First-principles data

Q: What does r²SCAN give for the (0001) surface of V6Au6Al2C3 [P-3m1]?
A: The work function is 5.11 eV.

Q: What does PBE give for the ScNbN$_2$ (0001) surface [P6$_3$/mmc]?
A: The work function is 3.25 eV.

Q: What does r²SCAN give for the HfPSe (001) surface [Pnma]?
A: The work function is 4.89 eV.

Task: estimate the r²SCAN result for the (100) surface of Ba2Pt2SiAs [P21].
Answer: work function 2.94 eV

Q: What does PBE give for the CsCaAl$_4$Ge$_4$ (001) surface [P4/mmm]?
A: The work function is 1.27 eV.

Task: estimate the PBE result for the Ba$_3$Ca$_2$LaSi$_3$ (101) surface [Pmmn].
Answer: work function 2.32 eV

Q: What does PBE give for the (001) surface of CsReRuP2 [I-4m2]?
A: The work function is 1.02 eV.

Q: What does PBE give for the L10 PtZn (101) surface?
A: The work function is 4.94 eV.

Task: estimate the PBE result for the (10-11) surface of Th10Sn7 [P-31m].
Answer: work function 3.31 eV

Task: estimate the r²SCAN result for the MgNiGa$_2$ (021) surface [Cmcm] (no spin).
Answer: work function 4.01 eV

Task: estimate the r2SCAN+rVV10 result for the PdBi$_2$ (331) surface [Fm-3m].
Answer: work function 4.25 eV

Task: estimate the PBE result for the LuSi (111) surface [Cmcm].
Answer: work function 3.84 eV

Task: estimate the r²SCAN result for the Mg$_3$Pd$_2$Au$_2$ (110) surface [I4/mmm].
Answer: work function 4.22 eV

Q: What does PBE give for the (001) surface of BaCaSb [I4/mmm]?
A: The work function is 1.76 eV.

Task: estimate the r²SCAN result for the (210) surface of IrBe [Pm-3m].
Answer: work function 4.86 eV

Task: estimate the r²SCAN result for the SrPd$_5$ (20-21) surface [P6/mmm].
Answer: work function 3.98 eV

Task: estimate the r2SCAN+rVV10 result for the KZrTe$_2$ (10-14) surface [R-3m].
Answer: work function 3.22 eV

Q: What does r²SCAN give for the LaCu$_2$Si$_2$ (112) surface [I4/mmm]?
A: The work function is 3.97 eV.

Task: estimate the r²SCAN result for the Os$_2$ZrAl (111) surface [Fm-3m].
Answer: work function 3.37 eV

Q: What does PBE give for the (110) surface of B2 LuIr [Pm-3m]?
A: The work function is 4.00 eV.

Task: estimate the PBE result for the (010) surface of CsNi2Cu2Se2 [Cmmm] (no spin).
Answer: work function 1.20 eV

Q: What does r²SCAN give for the (0001) facet of BaCu2Ge4Th3 [R-3m]?
A: The work function is 1.50 eV.

Q: What does r²SCAN give for the Er$_3$Pt$_2$ (10-11) surface [R-3]?
A: The work function is 3.20 eV.

Task: estimate the r²SCAN result for the NdCuSi (10-12) surface [P6$_3$/mmc].
Answer: work function 3.54 eV